Compound, Symmetry, System, Theory, Result, measured
Cs2LiAlP2, Ibam, -, r2SCAN+rVV10, volume 26.6 Å³/atom, -
barium monoselenide, "Cmcm, orthorhombic", -, HSE06 hybrid DFT, computed band gap 2.57 eV, "BaSe (cubic): band gap = 3.6 eV (70 K, direct)"
chalcopyrite copper aluminum telluride, -, temperature: 300, Boltzmann equation in PET-OMAD (on a structure that the potential relaxed and DFT didn't), phonon MFP at 50% of cumulative κ_L at 300 K from the Boltzmann transport equation with an MLIP 262.5 nm, -
cotunnite-type tin(II) chloride, -, -, an optimally tuned hybrid (PBE-based), optimally tuned α_SR 34.5 %; spread of the Wannier function used for tuning 1.88 Å², -
Cs₂NaScH₆, "Fm-3m, cubic", -, r2SCAN meta-GGA, density ρ 3.09 g/cc; energy relative to competing phases 21 meV/atom; cohesive energy 2.43 eV atom⁻¹, -
Li₃NbS₄, "P-43m, cubic", "temperature: 600, bands: hse06, doping: 21", "Boltzmann transport at a constant relaxation time (r2SCAN's bands fitted to HSE06's, with spin-orbit coupling)", "CRTA Seebeck coefficient α at an n-type doping level of 10²¹ cm⁻³ and 600 K -170 μV/K; conductivity mass for n-type doping of 10²¹ cm⁻³ at 600 K 2.61 mₑ; electron complexity factor at 600 K and n = 10²¹ cm⁻³ 1.7; n-type PF_max (600 K, τ = 10 fs) 31.3 μW/(cm K²); n-type PF_max (best axis, 600 K, τ = 10 fs) 31.3 μW/(cm K²); ratio of the maximum n-type power factor along the best axis to the worst-axis power factor at the same carrier concentration and 600 K 1.0", -
GeTeSe, I212121, -, r2SCAN+rVV10, ΔE_f -0.15 eV atom⁻¹, -
NaNbBr₃Cl₅, "P1, triclinic", -, optB86b-vdW, density ρ 3.15 g/cc; energy relative to competing phases 30 meV/atom, -
NbSi, "Cmcm, orthorhombic", "wavelength: 1550, thickness: 10", "PBEsol, for the best-conducting or the mean polarisation", lowest plasmon energy (best-conducting or mean polarization) 19.71 eV, -
CrB-type scandium monosilicide, "Cmcm, orthorhombic", -, r2SCAN+rVV10, ΔE_f -0.89 eV atom⁻¹, -
Na₅CaSnSb, "P-6m2, hexagonal", -, r2SCAN+rVV10, ΔE_f -0.46 eV atom⁻¹, -
K₂GaAlTe₄, "I-42m, tetragonal", -, r2SCAN+rVV10, ΔE_f -0.90 eV atom⁻¹, -
cubic caesium antimonide, "Fm-3m, cubic", -, HSE06 hybrid DFT, static dielectric constant κ 21.0, -
BeSiF6, Imm2, -, r2SCAN meta-GGA, density ρ 2.77 g/cc; energy relative to competing phases 94 meV/atom; cohesive energy 5.05 eV atom⁻¹, -
tungsten sulfide selenide, "R3m, rhombohedral", -, r2SCAN+rVV10, density ρ 8.46 g/cc; energy relative to competing phases 8 meV/atom; cohesive energy 5.48 eV atom⁻¹, -
Ni₃CoO₄, "R-3m, rhombohedral", -, r2SCAN+U, density ρ 6.69 g/cc; energy relative to competing phases 2 meV/atom, -
WSi₂P₄, "P6₃/mmc, hexagonal", -, "r2SCAN+rVV10 with independent particles and HSE06's gap, where absorption reaches 1 per μm", optical absorption edge taken at α = 1 μm⁻¹ 0.76 eV, -
KTe₂O₆, "C2/m, monoclinic", -, r2SCAN meta-GGA, average effective mass of the heavier carrier 5.49 mₑ; ⟨m*⟩(heavier carrier)/⟨m*⟩(lighter carrier) 4.50, -
Na2BeF4, P21/c, -, r2SCAN meta-GGA, net spin moment 0.00 μB/atom, -
CsLi₃Cl₄, "I-4m2, tetragonal", -, HSE06 hybrid DFT, computed band gap 6.95 eV, -
lutetium oxide iodide, "Pmmn, orthorhombic", -, HSE06 hybrid DFT, computed lowest direct bandgap 4.76 eV, -
CuSi2P2, P1, -, r2SCAN meta-GGA, computed band gap 0.00 eV, -
LiPO3, P64, -, r2SCAN+rVV10, static dielectric constant κ 4.7, -
ZnGaBO₄, "I-4, tetragonal", -, HSE06 hybrid DFT, computed lowest direct bandgap 5.29 eV; density ρ 4.72 g/cc; energy relative to competing phases 12 meV/atom, -